First-principles data

In at the Σ3 (111)[1-10] symmetric tilt grain boundary in fcc Cu, one solute atom per 0.66 nm²
functional: r2SCAN meta-GGA
remark: not checked against measurements
surface segregation energy from a substitutional site in bulk Cu, solute at its most stable site on either fracture surface (negative if bound): -1.24 eV